We ran G0W0@ωB97X-D3(BJ)//ωB97X-D3(BJ) on gaseous NbO(OMe) (name: methoxooxoniobium) (remark: not checked against measurements) and found that its binding energy of occupied level 7 (counted from the highest, with levels of like energy grouped) is 12.2 eV, its binding energy of occupied level 8 (counted from the highest, with levels of like energy grouped) is 15.6 eV, its binding energy of occupied level 9 (counted from the highest, with levels of like energy grouped) is 15.7 eV, its binding energy of occupied level 10 (counted from the highest, with levels of like energy grouped) is 15.8 eV, its binding energy of occupied level 11 (counted from the highest, with levels of like energy grouped) is 22.2 eV and its binding energy of occupied level 12 (counted from the highest, with levels of like energy grouped) is 26.5 eV.

When one He atom in vitreous Y$_{2}$Si$_{2}$O$_{7}$ (static structure, most stable location in one simulation box, center-to-nearest-atom distance in undisturbed glass: 2.57 Å, shortest contact: He···O 2.59 Å) is calculated with r²SCAN+rVV10 (remark: a learned potential made the glass), the Bader charge of He is -0.02 e, the largest displacement of an atom of the glass is 0.06 Å and the strain energy of the glass is 0.00 eV.